First-principles data

Within DFT (PBEsol), monoclinic AuAg₂SF₂ (space group C2/c, #15) (remark: doubtful: the cell and its end members may not have kept one structure) is found to have an alloy formation enthalpy from the Immm parent compounds Ag₃SF₂ and Au₃SF₂ of 12.45 meV atom⁻¹.
monoclinic Au₅AgS₂F₄ (space group C2/m, #12) was studied in r2SCAN meta-GGA (remark: doubtful: the cell and its end members may not have kept one structure), where its alloy formation enthalpy from the Immm parent compounds Ag₃SF₂ and Au₃SF₂ equals 13.85 meV atom⁻¹.